At the PET-OMat-S (machine-learned potential) level, tetragonal AuInPd2 (P4/mmm) (remark: without LO-TO splitting) shows a highest-frequency Γ mode without LO–TO splitting of 156 1/cm.
According to SevenNet-0 (machine-learned potential), orthorhombic CoPt2Cu (Pmmm) (remark: without LO-TO splitting) has a highest-frequency Γ mode without LO–TO splitting of 178 1/cm.